First-principles data

Compound & Space group & System & Method & Unit-cell parameter a [Å] & c-axis lattice parameter [Å] & D$_{calc}$ [g/cm3] & Nearest-neighbor distance averaged over all atoms [Å] & Distance from iodine to the closest atom in its first coordination shell [Å] & Longest I bond length in the first coordination shell [Å] \\
\hline
AgI$_3$ & R$\bar{3}$m & at 3 GPa & r2SCAN & 4.248 & 27.11 & 5.747 & 2.907 & 2.897 & 2.940 \\